* WTi3O8 [Immm], +2.4% biaxial strain in the (001) plane: r²SCAN volume 11.1 Å³ per atom
* Eu2Pt6Si [C2/m]: PBEsol volume 17.7 Å³ per atom
* TaMoNiAl9 [R3]: PBEsol volume 15.0 Å³ per atom
* Nb2Si3C5 [I-4m2], -1.2% biaxial strain in the (001) plane: SevenNet-l3i5 (machine-learned potential) volume 11.9 Å³ per atom